First-principles data

SnPt15Al8 (Cm, #8) by r2SCAN meta-GGA => density of states within about 0.4 eV of the Fermi energy 0.283 states/eV per atom
Au4Ag3Sn2 (C2/m, #12), (100) surface, film thickness 13.1 Å by GGA-PBEsol => mean nearest-neighbour distance 2.818 Å, vertical distance between the film's topmost and bottommost nuclei 11.60 Å, shortest nearest-neighbor distance 2.767 Å